Calculated properties

Experimentally, MnFe2O4 (Fd-3m) has a refractive index of 2.3 (jacobsite, at 589 nm). an independent-particle absorption spectrum (r²SCAN+U, shifted to HSE06's gap) gives spinel MnFe2O4 in Fd-3m (gap: HSE06, wavelength: 589, thickness: 30) a calculated energy of the absorption threshold above the fundamental gap of 0.57 eV, a 589 nm refractive index of 2.58 and a double refraction for 589 nm light of 0.000.
r²SCAN gives cesium pentatitanate in C2/m (gap: own, wavelength: 589, thickness: 500) a calculated energy of the absorption threshold above the fundamental gap of 0.04 eV, a calculated Kane energy at the minimum direct band gap of 0.26 eV, a 589 nm refractive index of 2.05 and a double refraction for 589 nm light of 0.131.